| crystal | symmetry | method | states at the Fermi level [per eV per atom] |
|---|---|---|---|
| SrPb2As2 | R-3m, No. 166 | r²SCAN+rVV10 | 0.003 |